Compound  Symmetry  System  Method  Remark  Result
β-Ga2O3  C2/m, monoclinic  Fe_{Ga}-S_{O} pair, charge +2, spin 5/2, on the O site with 3 Ga at a mean 1.91 Å and the Ga site with 6 O at a mean 2.00 Å, about C1 symmetry, nucleus: O with 3 Ga at 1.88 to 2.13 Å and 1 Fe at 2.02 Å, 2.02 Å from the atom with the most spin  HSE06  -  isotropic ¹⁷O hyperfine constant A_iso -10.9 MHz; anisotropic ¹⁷O hyperfine coupling constant b (A∥ = a + 2b) -3.07 MHz; oxygen-17 quadrupole coupling constant (QCC) -2.78 MHz; η_EFG 0.30; net spin within the atom's Voronoi cell 0.098 electrons; PAW-sphere s spin population of the atom 0.007 electrons
NH2(ads) on Rh(111) (1.9 CH3C5H4/nm² preadsorbed)  -  in-plane cell area 1.57 nm²  r²SCAN+rVV10//rev-vdW-DF2  the same calculation in rev-vdW-DF2 missed its lab check on clean surfaces; the slab's lower magnetic state isn't used  ΔE_form (ref. NH3(g) and H2(g)) -0.37 eV
amorphous In-Ga-Zn oxide (In:Ga:Zn = 1:1:2)  -  O atom (bonded to 2 In and 2 Zn; 2.90 Å from the defect) at an O vacancy holding one H (charge +1; as H on metal; the missing O was bonded to 2 In and 2 Zn; nearest metals Zn at 1.7 Å, In at 2.2 Å, In at 2.5 Å, Zn at 2.7 Å and Ga at 3.2 Å)  HSE06 on r²SCAN geometries  such values missed their lab check; a learned potential made the glass  oxygen-17 quadrupolar coupling C_Q 2.57 MHz
Si-substituted InAlP2 (P-4m2, 12.5% of the Al sublattice, dopant concentration 1.4×10²¹ cm⁻³)  -  atomically ordered alloy, neutral dopants on a regular lattice, r2SCAN cell of the dopant-free crystal, SOC off  TASK on r²SCAN geometries  the same calculation in HSE06 missed its lab check; the sampled k-points may miss some valleys  optical mass m_opt with the donors replaced by host atoms and jellium at the same free-electron count 0.455 m_e; unscreened plasma frequency of the undoped host with the same number of electrons in a jellium background 2.03 eV
reaction Mo((CH3)3CN)2(N(CH3)2)2* → Mo((CH3)3CN)2(CH3NCH2)(N(CH3)2)* + H* on Mo(321) precovered with 7.8 H per nm²  -  in-plane cell area 1.67 nm²  harmonic transition-state theory on RPBE//rev-vdW-DF2  may be too fast, as any rise to the separated fragments isn't counted  log10 γ (reaction probability per gas-phase collision with the surface, no blocking by the layer, 300 °C) -18.2
amorphous HfO2 with a surface OH density of 6.7 nm⁻²  -  reaction O-ZrCl3* + H2O → O-ZrCl2(OH)* + HCl (co-reactant's ligand exchange; following O-H* + ZrCl4 → O-ZrCl3* + HCl; the grafted Zr is bonded to one O and one OH of the surface), in-plane supercell area of 1.19 nm²  r²SCAN+rVV10  one patch of a glass that a learned potential made  d_Zr–O (newly formed bond, final state) 1.93 Å
pristine (110) facet of Ta  -  ordered monolayer of the sulfonic acid C10H5F17O3S (R-SO3H → RSO3* + ½ H2, R = 1H,1H,2H,2H-perfluorodecyl), 2-molecule cell, 3.72 molecules/nm²  BEEF-vdW on rev-vdW-DF2 geometries  this kind of calculation missed its lab check; such changes were mostly too negative  coating-induced work function change -1.10 eV
Mo2C  Pbcn, orthorhombic  vacancy-assisted sodium migration, on the Mo site, paired with a V_Mo, axes a < c < b  optB86b-vdW on r²SCAN geometries  not checked against measurements  impurity–vacancy binding energy (positive if attractive) 0.82 eV
amorphous InGaO_x (In/Ga = 1/1)  -  O atom (bonded to 1 In and 3 Ga; to 1 In and 2 Ga without the defect; 2.99 Å from the defect) at an O vacancy holding two H (charge 0; as two H on metals; the missing O was bonded to 2 In and 1 Ga; nearest metals Ga at 1.7 Å, In at 2.2 Å, In at 2.2 Å, In at 3.6 Å and Ga at 3.7 Å)  LAK on r²SCAN geometries  such values missed their lab check; a learned potential made the glass  oxygen-17 quadrupolar coupling C_Q -2.44 MHz
the reaction Co(Me-amd)2* → Co(Me-amd)* + Me-amd* on Si-terminated CoSi2(111) precovered with 16.1 Si per nm²  -  1.49 nm² cell, Me-amd: N,N'-dimethylacetamidinate  harmonic transition-state theory on rev-vdW-DF2  this method missed its lab check on clean surfaces' barriers; the saddle has no imaginary mode on a rigid slab; may be too fast, as any rise to the separated fragments isn't counted  log10 of the forward rate coefficient in s⁻¹ at 200 °C 4.9; log10 of the forward rate coefficient in s⁻¹ at 300 °C 6.3; log10 of the forward rate coefficient in s⁻¹ at 400 °C 7.3; log10 of the reaction probability per incident gas molecule at 300 °C 0.0
α-cristobalite-type SiO2(101) with a surface fluorine concentration of 4.9 × 10¹⁸ atoms m⁻²  -  surface Si atom (bonded to F and 3 O, and to N of the adsorbate; 1.2 Å below the adsorbate-free surface's top heavy atom) beside intact adsorbed Sn(NMe2)4, surface coverage 0.61 nm⁻²  r²SCAN+rVV10  -  silicon–fluorine bond length 1.64 Å; minimum Si–O bond length 1.64 Å; length of the longest silicon–oxygen bond 1.71 Å; interatomic distance of the Si-N bond (substrate to adsorbate) 1.99 Å
NO/Ge(100)-(2×1)-H (one H bonded to each dimer atom)  -  adsorbed as the whole molecule, 0.78 per square nanometre  HSE06-D3//r²SCAN+rVV10  not checked against measurements; at best metastable, as a reacted form is lower in r2SCAN+rVV10  adsorption energy (negative if bound) -0.16 eV